DFT results

crystal; system; method; remark; ΔE_B(O 1s, initial state) with respect to the pristine-film O average [eV]; initial-state O 1s core-level binding energy shift relative to the same atom in the defect-free structure [eV]
low-density non-crystalline InGaZnO4 (mass density 4.75 g/cm³); "O atom (neighbours Ga at 1.88 Å (which has 4 O), In at 2.07 Å (5 O), In at 2.12 Å (5 O); 2.76 Å from the defect) at an O vacancy holding one H (charge +1; as H on metal; the missing O was bonded to 2 Ga and 1 Zn; nearest metals Zn at 2.0 Å, Ga at 2.5 Å, Ga at 3.3 Å, In at 3.6 Å and In at 3.7 Å)"; r²SCAN; "not checked against measurements; a learned potential made the glass; includes a lasting rearrangement of the glass; without the cell's charged background, about 0.2 eV higher per unit of positive charge; with the core hole its sign may differ"; 0.22; -0.56